First-principles data

compound & space group & theory & bulk modulus [GPa] & lab value \\
\hline
ZrSc3Fe2Pd2 & I4mm & PET-OMat-S (machine-learned potential) & 114 & - \\
Sc2AsSe & P4/mmm & PBEsol & 93 & - \\
ordered Ta0.5Nb0.5Mo & Fm-3m & SevenNet-l3i5 (machine-learned potential) & 222 & - \\
ZrTiPt & Imma & PBEsol & 176 & - \\
CaAg2Zn2 & I4/mmm & r2SCAN & 65 & - \\
Cs2Mg2SbBi & P4mm & PBEsol & 18 & - \\
Mg2Hg4Se5S & Cm & PBEsol & 51 & - \\
Cu2NiIn & P4/mmm & PBEsol & 149 & - \\
Pb3ZnTe4 & C2/m & GFN1-xTB (tight binding) & 72 & - \\
Hf4Nb3 & I4/mmm & PBEsol & 127 & - \\
Sn3GeS2Se6 & P3m1 & rVV10 & 36 & - \\
Pd & Fm-3m & PBEsol & 205 & bulk modulus 195 GPa (corrected for zero-point effects) \\
Mg4Ta2O9 & P63/m & PBEsol & 127 & - \\
Sr2AgMg & Amm2 & HSE06 & 22 & - \\
Hf3NbC2N2 & P4mm & MACE-MPA-0 (machine-learned potential) & 272 & - \\
HfSiC2 & Pmn21 & PBEsol & 213 & - \\